{"compound": "W2MoTe6", "space_group": "P-6m2", "system": "Bi substituting for Mo, 1 in 4", "method": "optB88-vdW", "remark": "doubtful: it includes the strain energy of another functional's geometry", "substitution energy [eV]": 3.52}
{"compound": "Ni2In3", "space_group": "P-3m1", "system": "Ru substituting for Ni, 1 in 12", "method": "DFT-r2SCAN", "remark": "doubtful", "substitution energy [eV]": 0.44}
{"compound": "Hf2ZrTiS8", "space_group": "P1", "system": "As substituting for S (site 8 of 8), 1 in 16", "method": "r²SCAN+D3(BJ)", "remark": "doubtful", "substitution energy [eV]": 2.96}
{"compound": "Ruddlesden-Popper Ba2SnO4", "space_group": "I4/mmm", "system": "Rb substituting for Ba, 1 in 10", "method": "r²SCAN+D3(BJ)-ATM", "substitution energy [eV]": 4.72}
{"compound": "Co2Si", "space_group": "Pnma", "system": "Au substituting for Si, 1 in 8", "method": "DFT (LDA)", "remark": "doubtful: it includes the strain energy of another functional's geometry", "substitution energy [eV]": 4.14}
{"compound": "Ba2Cd", "space_group": "I4/mmm", "system": "Sn substituting for Cd, 1 in 9", "method": "rev-vdW-DF2", "remark": "doubtful: it includes the strain energy of another functional's geometry", "substitution energy [eV]": -0.75}
{"compound": "B2 RuAl", "space_group": "Pm-3m, cubic", "system": "point defect Cd_Ru, 1 out of 16", "method": "SCAN+rVV10", "remark": "doubtful: it includes the strain energy of another functional's geometry", "substitution energy [eV]": 1.03}
{"compound": "orthorhombic Rb2SnAs2", "space_group": "Ibam, orthorhombic", "system": "point defect P_As, 1 out of 12", "method": "DFT-r2SCAN", "substitution energy [eV]": 0.19}
{"compound": "rhombohedral Sb2Se2Te", "space_group": "R-3m, rhombohedral", "system": "point defect As_Se, 1 out of 14", "method": "PBEsol+D3(BJ)", "remark": "doubtful: it includes the strain energy of another functional's geometry", "substitution energy [eV]": 0.75}
{"compound": "cubic V3W5", "space_group": "Im-3m, cubic", "system": "point defect Zr_W (next to 8 W), 1 out of 20", "method": "r²SCAN+SOC", "substitution energy [eV]": 1.69}
{"compound": "rhombohedral SnGeSi3", "space_group": "R-3m, rhombohedral", "system": "point defect Sb_Sn, 1 out of 6", "method": "DFT-HSE06", "remark": "doubtful: it includes the strain energy of another functional's geometry", "substitution energy [eV]": 0.63}
{"compound": "orthorhombic BaCaZnSe3", "space_group": "Cmcm, orthorhombic", "system": "point defect Na_Ca, 1 out of 6", "method": "MACE-MPA-0 (machine-learned potential)", "substitution energy [eV]": 2.14}
{"compound": "Ca2SnO4", "space_group": "Imma", "system": "Ga substituting for Sn, 1 in 4", "method": "DFT-r2SCAN", "substitution energy [eV]": 2.28}
{"compound": "tetragonal La2RuPt3P4", "space_group": "P-4m2, tetragonal", "system": "point defect Sc_La, 1 out of 8", "method": "rMS-RPBEl", "remark": "doubtful: it includes the strain energy of another functional's geometry", "substitution energy [eV]": 1.33}
{"compound": "orthorhombic Fe2Co5Ge", "space_group": "Pbam, orthorhombic", "system": "point defect Al_Ge, 1 out of 4", "method": "DFT-HSE06", "remark": "doubtful: the cell isn't fully relaxed", "substitution energy [eV]": -1.12}
{"compound": "CrB-type NiB", "system": "point defect Al_Ni, 1 out of 12", "method": "MACE-MPA-0 (machine-learned potential)", "substitution energy [eV]": 1.08}
{"compound": "tetragonal CaRu4Sn6", "space_group": "I-42m, tetragonal", "system": "point defect Bi_Sn (site 1 of 2), 1 out of 18", "method": "PET-OMAD-S (machine-learned potential)", "substitution energy [eV]": 0.62}
{"compound": "tetragonal Sr2Zn4GaSn3", "space_group": "P-4m2, tetragonal", "system": "point defect In_Sn (4-fold site), 1 out of 12", "method": "DFT-r2SCAN", "substitution energy [eV]": 0.03}
{"compound": "tetragonal Mg2Rh5GaB2", "space_group": "P4/mbm, tetragonal", "system": "point defect C_B, 1 out of 8", "method": "r²SCAN+SOC", "remark": "doubtful: it includes the strain energy of another functional's geometry", "substitution energy [eV]": 1.87}
{"compound": "orthorhombic Fr2Pd3Te4", "space_group": "Fmmm, orthorhombic", "system": "point defect Cs_Fr, 1 out of 8", "method": "PET-MAD-S 1.6 (machine-learned potential)", "substitution energy [eV]": -0.25}
{"compound": "tetragonal Sc3Ni2Ga", "space_group": "P4/mmm, tetragonal", "system": "point defect Cu_Ni, 1 out of 8", "method": "DFT-HSE06", "substitution energy [eV]": 0.37}
{"compound": "Y3Ni6Al2", "space_group": "Im-3m", "system": "Sn substituting for Al, 1 in 8", "method": "DFT-HSE06", "substitution energy [eV]": 0.31}
{"compound": "Cu2Ti3O8", "space_group": "C2/m", "system": "Sb substituting for Ti (site 1 of 2), 1 in 6", "method": "WC", "remark": "not the ground state; doubtful: it includes the strain energy of another functional's geometry", "substitution energy [eV]": 5.74}
{"compound": "La4Ag3Zn", "space_group": "P4/mmm", "system": "Au substituting for Zn, 1 in 4", "method": "DFT-r2SCAN", "substitution energy [eV]": -0.95}